Simulation summary

Crystal & Space group & System & expt. & Method & Remark & Surface energy γ [J m⁻²] \\
\hline
wurtzite AlN(10-10) surface & - & 13.5 Å thick film & - & rVV10 & doubtful: it includes the strain energy of another functional's geometry & 2.44 \\
MoP4 & C2/c & (001) surface, 5.5 Å film & - & LDA & doubtful: it includes the strain energy of another functional's geometry & 1.36 \\
rock-salt NbC & Fm-3m & (001) surface, 13.3 Å film & NbC (Fm-3m): mean surface energy 2.35 J/m² & LDA & - & 1.76 \\
AuNaTe(11-20) surface & P63/mmc, #194 & 4.7 Å thick film & - & PET-OMat-S (machine-learned potential) & - & 0.14 \\
layered perovskite VSr2O4(001) surface & - & 12.6 Å thick film & - & r2SCAN & doubtful: it includes the strain energy of another functional's geometry & 0.73 \\
NbTaC(11-20) surface & P3m1, #156 & 6.3 Å thick film & - & optB88-vdW & doubtful: it includes the strain energy of another functional's geometry & 3.46 \\
4H-ZnSe(10-10) surface & - & 3.4 Å thick film & ZnSe (F-43m): surface energy 0.6 J/m² ((110) face, fracture energy, fracture experiments) & LDA & doubtful: it includes the strain energy of another functional's geometry & 0.50 \\
GaSb-I(110) surface & - & 13.2 Å thick film & - & PET-MAD-S 1.6+D3(BJ) (machine-learned potential) & - & 0.70 \\
Al5CuNiPt2(11-20) surface & P3m1, #156 & 8.1 Å thick film & - & MACE-MPA-0 (machine-learned potential) & - & 1.08 \\
C54-TiSi2(001) surface & - & 10.6 Å thick film & - & LDA & - & 2.23 \\
bcc Fe & Im-3m & (001) surface, 4.3 Å film & Fe (bcc, Im-3m): mean surface energy 2.1 J/m² & PBE & doubtful: it includes the strain energy of another functional's geometry & 2.48 \\
ZrTaC2 & R-3m & (10-10) surface, 4.7 Å film & - & MACE-MPA-0 (machine-learned potential) & - & 3.46 \\
monoclinic ZrO2(010) surface & P21/c, #14 & 5.2 Å thick film & ZrO2 (monoclinic, P21/c): mean surface energy 2.9 J/m² (surface enthalpy, hydrated surface, averaged over facets, calorimetry on nanoparticles) & rigid-ion Morse (force field) & - & 3.77 \\
CoB & Pnma & (001) surface, 7.7 Å film & - & LDA & - & 3.82 \\
NiCo2Si6(100) surface & I4/mmm, #139 & 3.8 Å thick film & - & PBE & - & 1.51 \\
CuTa(10-10) surface & R-3m, #166 & 4.8 Å thick film & - & EAM (force field) & - & 2.01 \\
IrNbSi(001) surface & Pnma, #62 & 14.5 Å thick film & - & PBEsol & - & 3.15 \\
Ni2PtCo2(11-20) surface & R3m, #160 & 5.1 Å thick film & - & PBE & doubtful: it includes the strain energy of another functional's geometry & 2.42 \\
ZnNaP(100) surface & P4/nmm, #129 & 12.0 Å thick film & - & revPBE & doubtful: it includes the strain energy of another functional's geometry & 0.41 \\
Ge2SiN4(010) surface & P21/m, #11 & 7.6 Å thick film & - & PBEsol & doubtful: it includes the strain energy of another functional's geometry & 2.32 \\
CoIrGeSi(001) surface & P21, #4 & 9.6 Å thick film & - & r2SCAN & doubtful: it includes the strain energy of another functional's geometry & 1.46 \\
NbVC2(110) surface & P4/mmm, #123 & 8.7 Å thick film & - & PBE & - & 1.22 \\
corundum-type Ti2O3(0001) surface & - & 4.6 Å thick film & - & MACE-MPA-0 (machine-learned potential) & - & 1.24 \\
Al2PAs & R3m & (11-20) surface, 7.9 Å film & - & PET-OMAD-S+D3(BJ) (machine-learned potential) & - & 1.15 \\